{"formula": "cubic Zn4Pt4Ba3", "sg": "I-43m, cubic", "xc": "r²SCAN", "ratio of absorption cross-section to particle volume for a small sphere suspended in water at wavelengths of 400 to 700 nm [μm²/μm³]": 16, "ratio of absorption cross-section to particle volume for a small sphere suspended in water at wavelengths of 700 to 1350 nm [μm²/μm³]": 8.7}
{"formula": "orthorhombic Sn2ZnNa2S6", "sg": "Fdd2, orthorhombic", "xc": "r2SCAN+rVV10", "∂Eg/∂p [meV/GPa]": 36.2, "calculated V(dE_g/dV) [eV]": -1.01, "calculated volume deformation potential of the minimum direct band gap [eV]": -1.01, "bulk modulus of elasticity [GPa]": 27.8}
{"formula": "GeSi", "sg": "Pmma", "xc": "r2SCAN shifted to the HSE06 gap", "real part of the refractive index for E ∥ a at 589 nm": 4.26, "RI at 589 nm (along b)": 4.10, "refractive index along the c axis at 589 nm": 4.14}
{"formula": "hexagonal V2CSe", "sg": "P63/mmc, hexagonal", "xc": "r²SCAN", "imaginary part of the interband dielectric function at 0.5 eV": 97, "imaginary part of the interband dielectric function at 0.75 eV": 65, "imaginary part of the interband dielectric function at 1 eV": 46, "imaginary part of the interband dielectric function at 1.25 eV": 29, "imaginary part of the interband dielectric function at 1.5 eV": 23, "imaginary part of the interband dielectric function at 2 eV": 12}